Q: What does r²SCAN+rVV10 give for the band of the O-H stretch of OH bonded to Si (one mode per cell) at the reacting site after the step Mo(CO)6 → Mo(CO)5* + CO on Q³ α-cristobalite SiO2(101) surface (4.9 SiOH nm⁻²) (1.6 nm² cell) (remark: such values missed their lab check in r2SCAN+rVV10; the product may have lower forms)?
A: The ω_harm is 3847 cm⁻¹, the ν_anh (Morse estimate) is 3661 cm⁻¹ and the ω_harm (D in place of H) is 2802 cm⁻¹.

Task: estimate the HSE06 on r²SCAN geometries result for a Zn atom (bonded to 4 O at 1.86 to 2.13 Å) in amorphous InGaZnO4 of low density (5.53 g/cm³) (defect-free, quenched sample 5) (remark: such values missed their lab check; a learned potential made the glass; the sign means little, as η is near 1).
Answer: ⁶⁷Zn C_Q 27.1 MHz